DFT results

K2PaPo3 (C2/m) was studied in r²SCAN+rVV10, where its formation energy relative to the convex hull equals 0.0 meV/atom, its cohesive energy Ec equals 3.68 eV/atom, its ρ_calc equals 6.44 g/cc and its formation energy E_f calculated with spin–orbit coupling (SOC) equals -0.927 eV/atom.